Compound  Space group  System  Functional  Result
La2Se3  P21/m  (010) surface, 10.6 Å film  DFT (r2SCAN)  ionization potential 5.76 eV
Ni₃Fe₂  #12  -  DFT (PBEsol)  density of states within about 0.4 eV of the Fermi level 0.983 states/eV per atom; spin polarisation near the Fermi level -48.61 %; shear modulus (Hill average) 94.70 GPa; Young's modulus (Hill average) 247.7 GPa; largest spin moment on one atom 2.627 μB; Poisson's ratio (Hill average) 0.308
Co₃Ru(112̄0) slab  #187  thickness t = 3.8 Å  HISS  calculated band gap 0.00 eV
Mg3PdIn  C2/m  (110) surface, 8.3 Å film  SCAN+rVV10  work function 3.79 eV
Sc₄GeO₈(110) slab  #12  thickness t = 8.9 Å  HISS  calculated smallest direct gap 5.765 eV
TaNbCN  P3m1  (11-20) surface, 6.0 Å film  DFT (PBEsol)  density of states within about 0.2 eV of the Fermi level 0.664 states/eV per atom
NiK₂Br₅  #107  substitutional Se on the Br site (Se_{Br}) (5-fold site), 1 in every 20 substituted  HISS  calculated gap between filled and empty levels 1.046 eV; net spin moment of the cell 3 μB; largest spin moment on one atom 1.352 μB
AgAsS  #62  neutral S vacancy (V_{S}), calculated in a cell of 48 atoms  r²SCAN+D3(BJ)  calculated widest gap near the Fermi level 0.414 eV; calculated gap between filled and empty levels 0.414 eV